| Crystal | System | Theory | θ_min(F–Ta–F) [deg] | Largest fluorine–tantalum–fluorine bond angle [deg] |
|---|---|---|---|---|
| gaseous TaF3Cl2 | name: dichlorotrifluorotantalum | ωB97X-D3(BJ) | 88 | 175 |